Calculated properties

L10 iron platinum was studied in vdW-DF3-opt2, where its a-axis lattice constant equals 2.734 Å and its c-axis lattice parameter equals 3.648 Å. Measurements on it find a = 2.719, c = 3.722 Å (ordered FePt, small tetragonal cell). Within B3LYP, Fe4PrP12 in Im-3 is found to have a bulk modulus of 140 GPa.